When wurtzite AlN with 50% In on the cation sublattice (zero stress, one Al₂₄In₂₄N₄₈ special quasirandom structure (SQS)) is calculated with GGA-PBEsol (remark: the same calculation in r2SCAN+rVV10 missed its lab check), the ordinary component of the high-frequency dielectric tensor, E ⊥ c is 6.09 and the high-frequency dielectric constant parallel to the c axis is 6.39.

When the gas-phase reaction PtF5 → PtF4 + F is calculated with ωB97M(2)//PBE0-D3(BJ) (remark: not checked against measurements; spin-orbit coupling is treated only roughly), the BDE_298 is 134.3 kJ mol⁻¹.

When rutile TiO₂ with 2 Ti replaced by La and 1 oxygen vacancy in a supercell of 8 formula units (-2% biaxially strained (110) film, most favorable arrangement found, P1 structure, a ≤ b in the ideal rutile setting) is calculated with GGA-PBEsol (remark: the same calculation in r2SCAN+rVV10 missed its lab check; the rutile cell is probably only metastable; the rutile cell is partly reconstructed; for one orientation of the dopants; r2SCAN+rVV10 missed a lab check of how strain shifts anatase's soft mode; undoped rutile TiO2 comes out much too soft), the soft-mode frequency along the a axis is 222 1/cm, the ω_soft (E ∥ b) is 253 1/cm, the frequency of the soft mode polarized along c is 113 1/cm, the proportion of the ionic dielectric response along a arising from the soft phonon is 0.09, the soft-mode fraction of the ionic dielectric tensor component ε_ion,bb is 0.09 and the proportion of the ionic dielectric response along c arising from the soft phonon is 0.14.

When the nickel–gallium neutral-atom pair in isolation (lowest electronic state found, head-on collision, vs. center-of-mass energy) is calculated with scalar-relativistic MP2 (remark: not checked against measurements), the distance of closest approach at 30 eV is 1.216 Å, the distance of closest approach at 100 eV is 0.989 Å and the distance of closest approach at 300 eV is 0.772 Å.

We ran HSE06 on r2SCAN+rVV10 geometries on vacancy-compensated antipolar Pbca-ZrO₂ (6.25 cation% Al, 6.25 cation% Gd, 3.12% of O sites vacant) (zero stress, one Zr₂₈Al₂Gd₂O₆₂ special quasirandom structure (SQS)) (remark: not checked against measurements; a more distorted form of the stress-free polar phase is lower) and found that its total energy relative to the ferroelectric orthorhombic phase (Pca21) is -12.5 meV per formula unit.

We ran binary-encounter-Bethe (BEB) theory on Hartree-Fock orbitals with an ωB97M-V threshold on gaseous MoF3 (name: molybdenum trifluoride) (remark: not checked against measurements; Hartree-Fock's electronic state may differ from DFT's) and found that its total ionization cross section at an incident electron energy of 10 eV is 0.00258 Å², its total ionization cross section at an incident electron energy of 12 eV is 0.106 Å², its total ionization cross section at an incident electron energy of 15 eV is 0.372 Å², its total ionization cross section at an incident electron energy of 20 eV is 1.13 Å², its total ionization cross section at an incident electron energy of 30 eV is 3.19 Å² and its total ionization cross section at an incident electron energy of 50 eV is 5.31 Å².

We ran r2SCAN meta-GGA on a substitutional N impurity at the O site in hafnon (hafnium(IV) silicate) (charge -1, Cs symmetry, local vibrational mode: the 2nd highest of 2, in a phonon gap) (remark: its lab check passed, but had no case like this; may lie within the host's longitudinal optical band) and found that its harmonic frequency ω is 702 1/cm.

When interstitial O in amorphous In-Ga-Zn oxide (In:Ga:Zn = 1:4:1) (at a site where it rests at charge 0 as a peroxide ion, with O bonded to Ga at 1.95 Å, Ga at 2.09 Å, and O bonded to Ga at 1.92 Å, Ga at 1.96 Å, Fermi level at the conduction band minimum, against ½O2) is calculated with HSE06 (relaxed in HSE06) (remark: a learned potential made the glass; not checked against measurements, and a related check on crystals missed; one site in one model), the E_f (q = 0) is 1.36 eV, the E_f (q = -1) is 0.02 eV and the E_f (q = -2) is -1.66 eV.

When an ordered monolayer of the thiol C18H38S (R-SH → RS* + H*, R = octadecyl, H* on a surface anion) on bare GaN(10-10) surface (Γ = 2.43 molecules nm⁻², 2/cell) is calculated with rev-vdW-DF2, the n(gauche) for the tail bonds is 0 per cell, the ⟨N_bonds⟩ (molecule–surface) is 1.5 per molecule and the average S(molecule)–Ga(surface) bond distance is 2.43 Å.

We ran transition-state theory on PBE0-D3(BJ) on the gas-phase reaction SbH2Ph → SbH + C6H6 (remark: not checked against measurements; the products need a change of spin) and found that its log10 of the high-pressure-limit unimolecular rate constant k∞ in s⁻¹ at 200 °C is -2.8, its log10 of the high-pressure-limit unimolecular rate constant k∞ in s⁻¹ at 300 °C is 0.0 and its log10 of the high-pressure-limit unimolecular rate constant k∞ in s⁻¹ at 400 °C is 1.9.

When Ti:HfO₂ in the antipolar Pbca phase, 12.5 cation% Ti (zero stress, one Hf₂₈Ti₄O₆₄ special quasirandom structure (SQS)) is calculated with r2SCAN+rVV10, the effective coordination number around Ti is 6.5, the average bond length lav of Ti is 2.042 Å, the effective coordination number around Hf is 6.9, the average bond length lav of Hf is 2.129 Å, the effective coordination number around O is 3.4 and the average bond length lav of O is 2.114 Å.

When gaseous RhCp(C4H6) (name: (butadiene)(cyclopentadienyl)rhodium) is calculated with ωB97X-D3(BJ), the Hirshfeld atomic charge of Rh is 0.34 e, the total Hirshfeld charge of the cyclopentadienyl group is -0.13 e and the Hirshfeld charge on the butadiene ligand is -0.20 e.